Calculated properties

In the lab, bulk MgTe (phase not stated) shows a band gap of 3.5 eV (approximate).
Task: estimate the r2SCAN meta-GGA result for the (10-10) surface of NiAs-type MgTe [P63/mmc] (14.5 Å film).
Answer: calculated energy gap 1.75 eV

Task: estimate the DFT (PBEsol) result for the (010) surface of Ti3CN2 [Cmmm] (12.7 Å film).
Answer: calculated energy gap 0.00 eV

Q: What does HSE06 hybrid DFT give for O8SiSn2Ti [Pm]?
A: The calculated energy gap is 3.11 eV.

In the lab, S2Sn (P-3m1) shows a band gap of 2.27 eV (monolayer).
Task: estimate the HSEsol result for an ultrathin sheet of 1T-S2Sn (1 layer).
Answer: calculated energy gap 2.31 eV

Task: estimate the HSE06@PBE result for the (100) surface of GeSiO4 [P-421m] (4.4 Å film).
Answer: calculated energy gap 5.76 eV

Task: estimate the HSE06 hybrid DFT result for the (11-20) face of HgSeTeZn [P3m1] (6.4 Å film).
Answer: calculated energy gap 2.24 eV

In the lab, AlNb3 (Pm-3n) shows a band gap of 0 eV (a metal, no gap).
Task: estimate the SCAN result for A15 AlNb3.
Answer: calculated energy gap 0.00 eV

Task: estimate the r2SCAN+rVV10 result for a sheet of InGaSe2 [Cm] (3 layers).
Answer: calculated energy gap 1.47 eV

Task: estimate the DFT (PBEsol) result for the (100) surface of MgZn4SeTe4 [Imm2] (6.5 Å film).
Answer: calculated energy gap 1.62 eV

Q: What does DFT-LDA give for an ultrathin sheet of CuO2Sn [Cm] (2 layers)?
A: The calculated energy gap is 0.00 eV.

Q: What does DFT-LDA give for the (11-20) face of CdHgSSe [R3m] (6.4 Å film)?
A: The calculated energy gap is 1.30 eV.

Q: What does r2SCAN meta-GGA give for the (100) face of HfSiTe [P4/nmm] (9.1 Å film)?
A: The calculated energy gap is 0.00 eV.

Task: estimate the r2SCAN+rVV10 result for Sc2AlInN4 [Pmm2].
Answer: calculated energy gap 1.59 eV

Experiment gives Si0.5Ge0.5 (alloy, amorphous) an optical gap of 1.45 eV (film, hydrogenated a-Si,Ge:H, about 50 at.% Ge, glow discharge, Tauc plot).
Task: estimate the HSE06@PBE result for the (110) face of zinc-blende GeSi [F-43m] (5.9 Å film, hydrogen-capped).
Answer: calculated energy gap 2.16 eV

Q: What does GW (G₀W₀@PBE) give for AlO3Y [R-3c]?
A: The calculated energy gap is 7.06 eV.

Q: What does HSEsol give for the (11-20) face of CGe [R-3m] (8.1 Å film)?
A: The calculated energy gap is 0.00 eV.